crystal, symmetry, system, functional, remark, result
In2AuNi2Cu, Cmmm, -3% strain applied along the [001] axis, DFT (PBEsol), -, average DOS within approximately ±0.2 eV of the Fermi level 0.495 states/eV per atom; elastic strain energy 5.701 meV per atom; uniaxial stress (tension positive) -1.582 GPa
AlMo2Nb3, P4/mmm, -, MACE-MPA-0 (machine-learned potential), -, incompressibility 184 GPa
In4Ag, R-3m, -, r²SCAN+D3(BJ), -, average DOS within approximately ±0.2 eV of the Fermi level 0.426 states/eV per atom
SnSr3S, Pm-3m, -, GAM, -, incompressibility 28 GPa
NaRbPo, P4/nmm, -, DFT (PBEsol), doubtful, average high-frequency dielectric constant 5.082; static refractive index n(0) averaged over directions 2.254
GaIrSrO6, P312, -, PET-OMat-S (machine-learned potential), -, C44 36.12 GPa; Voigt-Reuss-Hill Poisson ratio ν_VRH 0.314; aggregate compressional wave velocity V_P 4.836 km s⁻¹; transverse sound velocity v_t of the polycrystalline aggregate 2.518 km s⁻¹; θ_D from elastic constants 346.2 K
AuZrMg, P4/nmm, -, DFT (r2SCAN), -, formation energy per atom -0.48 eV atom⁻¹
CaAg2GeS2Se2, Fmm2, -, DFT (PBEsol), -, cell volume per atom 24.3 Å3/atom
Si, Pm-3m, +1.5% biaxial strain in the (001) plane, DFT (LDA), -, average DOS within approximately ±0.2 eV of the Fermi level 0.438 states/eV per atom; average Fermi velocity 13.04 10⁵ m/s
Co3Ga, Pm-3m, +2% biaxial strain in the (001) plane, DFT (PBEsol), -, density 9.240 g/cm3; mean nearest-neighbour distance 2.481 Å; shortest bond length from Ga to its first coordination sphere 2.481 Å; first-shell Ga bond distance (max.) 2.549 Å; out-of-plane strain normal to (001) -3.517 %
NbSi2O6, P-31m, -, mBEEF, -, formation energy per atom -2.75 eV atom⁻¹
YFeCd5, P4/mmm, +0.8% biaxial strain in the (110) plane, HSE12, not the ground state, calculated band-gap energy 0.00 eV
C2H6Mg, P2_1/c, -, r²SCAN+D3(BJ)-ATM+SOC, -, CBM effective mass 0.45 m₀
Pt2PdFe9, P4/mmm, -1% uniaxial strain along [001], TM, -, average DOS within approximately ±0.4 eV of the Fermi level 1.019 states/eV per atom; spin polarization ratio near the Fermi energy -55.05 %; maximum local spin moment 2.704 μ_B
ordered Cd0.75Hg0.25S, R3m, -, DFT (PBEsol), -, optical transition energy (median) 4.540 eV
CO2, Pbcn, at 2 GPa, HSE06+D3, -, calculated band-gap energy 8.48 eV